formula  space group  system  functional  remark  result
monoclinic HfO2 of space group P21/c doped with Gd (6.25% of cation sites) and Ti (3.12% of cation sites), compensated by vacancies on 1.56% of O sites  -  zero stress, one Hf29Gd2TiO63 special quasirandom structure (SQS)  r2SCAN+rVV10  not checked against measurements  Hill-averaged bulk modulus 188 GPa; shear modulus G (VRH) 97 GPa
c-boron monophosphide  -  Ta_B defect, relaxed off-site Ta configuration, +2 charge state  DFT (r2SCAN)  -  Ta displacement from the ideal lattice site 0.86 Å
Sc2Pt  Pnma  r2SCAN-relaxed structure, b < a < c  DFT (r2SCAN)  -  Sharvin conductance per unit area through the (001) plane 0.371 ×10¹⁵ S/m²; Sharvin conductance per unit area through the (100) plane 0.251 ×10¹⁵ S/m²; Sharvin conductance per unit area through the (010) plane 0.418 ×10¹⁵ S/m²; Sharvin conductance per unit area through the (110) plane 0.377 ×10¹⁵ S/m²; Sharvin conductance per unit area through the (101) plane 0.311 ×10¹⁵ S/m²; Sharvin conductance per unit area through the (011) plane 0.402 ×10¹⁵ S/m²
amorphous ternary oxide containing indium and zinc in a mole ratio of 1 to 2  -  O atom (neighbours Zn at 2.00 Å (which has 4 O), Zn at 2.03 Å (5 O), Zn at 2.04 Å (4 O), In at 2.19 Å (5 O); 2.38 Å from the defect) with the most spin in its sphere at interstitial H (charge 0; as H on metal; nearest metals Zn at 1.7 Å, Zn at 1.8 Å, Zn at 2.5 Å, Zn at 3.1 Å and In at 3.3 Å)  LAK on r2SCAN geometries  a learned potential made the glass; the structure isn't a minimum in HSE06; this form is never the stable one in HSE06  isotropic component of the ¹⁷O hyperfine tensor -36.0 MHz; principal value of A(¹⁷O) with the smallest magnitude -8.0 MHz; intermediate-magnitude principal component of the oxygen-17 hyperfine interaction -9.0 MHz; ¹⁷O hyperfine principal value (largest in magnitude) -92.0 MHz
CaF2(111)  -  reaction Ca* + 2 F* + 2 HCl(g) → Ca vacancy + CaCl2(g) + 2 HF(g) at a top Ca atom (originally bonded to 7 F), 1.52 nm² cell  ωB97M-V//r2SCAN+rVV10  r2SCAN+rVV10 missed its lab check on which materials etch  overall reaction energy per removed atom 6.12 eV
aqueous reaction in which a water molecule cleaves the B-O bond of B(OH)F-OSi(OH)3 (model cluster for borosilicate glass)  -  pure water, 3 explicit water molecules added, via the associative pathway  ωB97M-V/C-PCM//B3LYP-D4  this method missed its lab check; in ωB97M-V/SMD it lies below a neighboring minimum, so is no barrier from that side  free energy of the hydrogen-transfer transition state TS2 with respect to the isolated reactants at 25 °C 13.3 kJ/mol; Gibbs energy ΔG of transition state 3 (hydrogen transfer step) with respect to infinitely separated reactants at 25 °C 24.8 kJ/mol
monoclinic HfO2(-111) hydroxylated to 2.3 bridged and 2.3 terminal OH groups/nm²  -  Hf atom (in C10H10ClHf; bonded to 10 C and Cl, and to O of the surface) of the adsorbed product of the step O-H* + HfCp2Cl2 → O-Hf(C5H5)2Cl* + HCl, adsorption density 0.76 nm⁻²  HSE06 ΔSCF on r2SCAN+rVV10 geometries  its lab check passed, but had no case like this; the product may have lower forms; less sure for a transition metal in a compound  binding energy offset of the hafnium 4f7/2 photoemission peak from the substrate's own peak 0.03 eV
gas-phase reaction e + YH2(OH) → YH(OH) + H⁺ + 2e  -  -  CCSD(T)//ωB97X-D3(BJ)  not checked against measurements  E_th (thermochemical, 0 K) 16.63 eV
H2O on an otherwise clean Pt(111) surface  -  0.94 intact molecules per nm²  r2SCAN+rVV10  -  Bader net charge on the adsorbed molecule or its fragments 0.10 e; work function change upon adsorption -0.53 eV
alpha-quartz silicon dioxide  -  Fe_i defect, charge +2, spin 2, about C1 symmetry, nucleus: O with 2 Si at 1.66 to 1.67 Å and 1 Fe at 2.25 Å, 2.25 Å from the atom with the most spin  r2SCAN on HSE06 geometries  in a test radical the isotropic part was over 25% off the all-electron value  ¹⁷O hyperfine coupling (A_xx + A_yy + A_zz)/3 -9.67 MHz; axial component of the ¹⁷O hyperfine tensor, (A∥ − A_iso)/2 -2.13 MHz
Te substitutional at the S site of freestanding single-layer 1T-SnS2  -  -  r2SCAN+rVV10  a further charge may be stable  favoured charge state q for E_F in the middle of the gap 0.00 e
SiHOC(CH3)(CHC(CH3)(O)) on Ir(211)  -  -  rev-vdW-DF2  -  net adsorbate charge (Bader partitioning of the electron density) 0.58 e; work-function difference between the surface with and without the adsorbate, one adsorbate per 1.09 nm² -0.98 eV; harmonic ν_max of the adsorbate 3061 cm-1
elemental silver  Fm-3m  fluorine diffusing interstitially  RPBE on rescaled r2SCAN geometries  not checked against measurements  E_m (3D diffusion, without ZPE) 0.21 eV; migration energy E_m for three-dimensional diffusion including r2SCAN ZPE 0.21 eV
a-InGaZnO4 cooled at a rate of 270 × 10¹² K/s  -  O atom (of a hydroxyl; neighbours Zn at 2.07 Å (which has 4 O), In at 2.17 Å (6 O), In at 2.29 Å (6 O); H at 0.991 Å; 0.99 Å from the defect) at interstitial H (charge -1; as a hydroxyl; nearest metals In at 2.5 Å, In at 2.5 Å, In at 2.8 Å, Zn at 2.8 Å and In at 3.0 Å)  HSE06 on r2SCAN geometries  such values missed their lab check; a learned potential made the glass; metals trap two of the electrons, and in HSE06 such forms are almost never as stable as charge +1  ¹⁷O NMR quadrupolar coupling parameter C_Q -5.47 MHz; electric field gradient asymmetry parameter 0.26
Ru(CH3)Cl3(ads) → RuCl3(ads) + CH3(ads) on Ru(0001)  -  -  harmonic transition-state theory on RPBE//rev-vdW-DF2  further bonds break past the saddle  log10 k_fwd (s⁻¹) at 200 °C 7.8; log10 k_fwd (s⁻¹) at 300 °C 8.7; log10 k_fwd (s⁻¹) at 400 °C 9.4; lg(k_rev/s⁻¹) at 300 °C, site-normalised, unit coverages 7.9
an O vacancy in amorphous Ga-Zn oxide (Ga:Zn = 1:2)  -  mean over samples, Fermi level at the conduction band minimum, against ½O2  hybrid DFT (HSE06)  a learned potential made the glass; not checked against measurements  site-minimum formation energy, charge +2 3.10 eV; site-minimum formation energy, charge 0 2.82 eV